Computed values

r²SCAN+U predicts that BaCrV2O8 (P-3m1, no. 164) has a Cr quadrupolar coupling constant C_Q (absolute value) of 30.9 MHz, a frequency of the uppermost Cr NQR line of 15.5 MHz, an EFG tensor eigenvalue V_zz for V of 0.89 ×10²¹ V/m², an EFG asymmetry (V) of 0.03, a V quadrupolar coupling constant C_Q (absolute value) of 1.11 MHz and a frequency of the uppermost V NQR line of 0.238 MHz.
r²SCAN predicts that Ac2N2Te (C2/c, no. 15) has a valence-band separation E_v1 − E_v2 of 0.11 eV.
r²SCAN predicts that Pd3Ag3Au2 (Pmmm, no. 47) has a ⟨V_Bader⟩(Pd) of 16.0 Å^3, a ⟨V_Bader⟩(Ag) of 15.4 Å^3 and a ⟨V_Bader⟩(Au) of 18.4 Å^3.
r²SCAN+rVV10 gives RbK3ZnSb2 (P63/mmc) a n(Sb 5s) per atom summed over filled states of 1.8, a barycentre of the filled part of the Sb 5s band referenced to the valence band edge E_v of -7.99 eV, a n(Sb 5p) per atom summed over filled states of 4.7 and a barycentre of the filled part of the Sb 5p band referenced to the valence band edge E_v of -0.82 eV.
r²SCAN+rVV10 gives CaYBi (I4/mmm, no. 139) an imaginary part of the dielectric constant due to interband transitions at 0.5 eV of 7.5, an imaginary part of the dielectric constant due to interband transitions at 0.75 eV of 5.5, an imaginary part of the dielectric constant due to interband transitions at 1 eV of 6.9, an imaginary part of the dielectric constant due to interband transitions at 1.25 eV of 7.0, an imaginary part of the dielectric constant due to interband transitions at 1.5 eV of 6.0 and an imaginary part of the dielectric constant due to interband transitions at 2 eV of 5.8.
r²SCAN+rVV10 predicts that U3ZrSb5 (P63/mcm) has a largest sphere-integrated spin magnetic moment of 2.55 μB and an energy by which the best altermagnetic configuration is favored over the best non-altermagnetic one of -27 meV per magnetic atom.
r²SCAN gives Ta3AlC2 MAX phase a ⟨V_Bader⟩(Ta) of 13.7 Å^3, a ⟨V_Bader⟩(Al) of 16.3 Å^3 and a ⟨V_Bader⟩(C) of 11.0 Å^3.
r²SCAN predicts that Ni9Ga2Al (P4/mmm, no. 123) has a cell volume per atom of 11.0 A^3/atom.
HSE predicts that Ba2AuSe (Pmmn, no. 59) has a computed band gap of 0.00 eV.
r²SCAN gives FeCo2Ir (P4/mmm, no. 123) an unscreened Drude plasma frequency ħω_p of 6.26 eV, a smallest principal value of unscreened ħω_p of 5.94 eV, a localized surface plasmon resonance quality factor −ε_1/ε_2 at 633 nm of 0.18, a total solar absorptance of an opaque surface of 36 %, a T_lum (film thickness 10 nm) of 23 % and a width of the photon-energy range with hyperbolic dispersion of 0.00 eV.
r²SCAN shifted to the HSE06 gap predicts that MnGa2S4 (P-42m, no. 111) has a static index of refraction (electronic only) of 2.31, a high-frequency dielectric constant of 5.32, a n(589 nm) of 2.41, a Δn(λ → ∞) of 0.052, a Δn(589 nm) of 0.063 and a photon energy at which the direct absorption coefficient reaches 1 μm⁻¹ of 2.82 eV.
r²SCAN+rVV10 predicts that RhTi2Se6 (C2/m) has a reflectance trough wavelength of 690 nm and a reflectivity at the dip of 37 %.
r²SCAN+rVV10 gives C16H17ClO6 (C2, no. 5) an average Bader charge of C of 0.31 e, an average Bader charge of H of 0.14 e, an average Bader charge of O of -1.19 e and an average Bader charge of Cl of -0.30 e.
r²SCAN gives ZrPdZnAl (F-43m, no. 216) a ⟨V_Bader⟩(Zr) of 13.9 Å^3, a ⟨V_Bader⟩(Pd) of 22.8 Å^3, a ⟨V_Bader⟩(Zn) of 17.1 Å^3 and a ⟨V_Bader⟩(Al) of 11.7 Å^3.
r²SCAN predicts that SrGa12O19 (P63mc, no. 186) has a r2SCAN band gap without spin-orbit coupling of 2.89 eV.
r²SCAN gives KCo2Se3 (P21/m) a Co–Se nearest-neighbor distance of 2.35 angstrom and a K–Se nearest-neighbor distance of 3.30 angstrom.
r²SCAN gives W3Al4 (I4/mmm, no. 139) an interband ε_2 averaged over 800–2500 nm of 24.
r²SCAN predicts that Zr4GeP (P4/mcc) has a free-carrier plasma frequency of 3.32 eV, a square root of the mean-square Fermi velocity of 4.94 ×10⁵ m/s, a ρλ of 24.2 ×10⁻¹⁶ Ω m², a minimum unscreened plasma frequency of 1.83 eV, a largest principal value of ω_p of 5.13 eV and a best-axis ρλ of 11.1 ×10⁻¹⁶ Ω m².
r²SCAN predicts that Fe2NbGa (P4/mmm, no. 123) has a DOS at the Fermi level of 0.35 per eV per atom.
HSE gives Na4Ni5(PO4)2(P2O7)2 (P21/c) a maximum absolute local magnetic moment on Ni (atomic-sphere integration) of 1.74 μB.
r²SCAN gives Co2AuSn4 (R-3m, no. 166) a DOS(E_F) (with SOC) of 0.47 per eV per atom.
r²SCAN gives La4RhSb (C2/c, no. 15) a width of the photon-energy range with hyperbolic dispersion of 0.00 eV and an interband ε_2 averaged over 800–2500 nm of 41.
HSE predicts that La3AuGeSe7 (P63, no. 173) has a computed band gap of 2.11 eV.
r²SCAN+rVV10 gives BaPb2Se3 (Immm, no. 71) an average Bader charge of Ba of 1.42 e, an average Bader charge of Pb of 0.95 e and an average Bader charge of Se of -1.11 e.